Computed values

[r²SCAN+rVV10 with HSE06 band edges] CaSO4(010) on ZrGeO4(001): valence band discontinuity ΔEv (positive if higher in CaSO4) = -0.167 eV, conduction band discontinuity ΔEc (positive if higher in CaSO4) = 2.23 eV
[DFT (r2SCAN)] NbOZr3 (Pm-3m): mass density = 7.03 g/cm3, E_hull (compound itself excluded from the hull) = 96 meV atom⁻¹, E_coh = 6.39 eV per atom, Fermi-level density of states = 0.54 per eV per atom
[r²SCAN+rVV10 with HSE06 band edges] 2D heterostructure WTeS/MoSTe: conduction band discontinuity ΔEc (positive if higher in WTeS) = -1.03 eV
[r²SCAN+rVV10 with HSE06 band edges] MoSi2(001)/AlSb(110) interface (remark: this method failed a lab check: a barrier's change between two metals on one substrate): n-type Schottky barrier height = 1.18 eV, p-type Schottky barrier height = 0.371 eV
[r²SCAN+rVV10 with HSE06 band edges] R-3 CaSnF6(01-12) on 6H SiC(0001)A, fit 2: valence band discontinuity ΔEv (positive if higher in CaSnF6) = -5.33 eV, conduction band discontinuity ΔEc (positive if higher in CaSnF6) = -0.275 eV
[r²SCAN+rVV10] Ru7B3(10-10) on a Ta2C(01-11) substrate: separation work = 5.26 J/m^2, shortest interatomic distance across the interface = 2.05 Å, contact potential difference = 0.338 eV
[r²SCAN+rVV10] LiCl(100) on a ZnO(10-10) substrate: separation work = 0.700 J/m^2, shortest interatomic distance across the interface = 1.91 Å, interfacial dipole shift = -0.253 eV
[r²SCAN+rVV10] Ba3SnO(100) on an InBi(001) substrate: separation work = 1.12 J/m^2, shortest interatomic distance across the interface = 3.45 Å, contact potential difference = -1.83 eV
[r²SCAN+rVV10 with HSE06 band edges] Au(111)/MgMoN2(0001) interface (remark: this method failed a lab check: a barrier's change between two metals on one substrate): n-type Schottky barrier height = 1.55 eV, p-type Schottky barrier height = -0.271 eV
[r²SCAN+rVV10 with HSE06 band edges] Pnma MoO3(100) on P4/nmm WO3(001): valence band discontinuity ΔEv (positive if higher in MoO3) = -0.789 eV, conduction band discontinuity ΔEc (positive if higher in MoO3) = 0.750 eV
[r²SCAN+rVV10 with HSE06 band edges] ZnSe(110) on BiGaO3(001): valence band discontinuity ΔEv (positive if higher in ZnSe) = 1.50 eV, conduction band discontinuity ΔEc (positive if higher in ZnSe) = 0.903 eV
[HSE06 with spin–orbit coupling] junction between In0.1875Ga0.8125As0.25Sb0.75 and Al0.875Ga0.125As0.0625Sb0.9375 grown on GaSb(001): conduction band discontinuity ΔEc (positive if higher in Al0.875Ga0.125As0.0625Sb0.9375) = 0.786 eV, valence band discontinuity ΔEv (positive if higher in In0.1875Ga0.8125As0.25Sb0.75) = 0.344 eV, computed band gap of In0.1875Ga0.8125As0.25Sb0.75 = 0.313 eV, computed band gap of Al0.875Ga0.125As0.0625Sb0.9375 = 1.44 eV
[r²SCAN+rVV10] Pd(111) on a SrPd5(0001) substrate: separation work = 3.42 J/m^2, shortest interatomic distance across the interface = 2.71 Å, contact potential difference = 0.288 eV
[DFT (r2SCAN)] La2O7Th2 (R-3m): ΔEf = -3.96 eV per atom
[r²SCAN+rVV10] Fm-3m Cu(111) on Fm-3m Cs2ZrCl6(111) (remark: this method failed a lab check: work of separation): separation work = 0.329 J/m^2
[r²SCAN+rVV10] NaCl(110) on a LaFeO3(001) substrate, coincidence cell 2: separation work = 0.896 J/m^2, shortest interatomic distance across the interface = 2.48 Å, interfacial dipole shift = 0.161 eV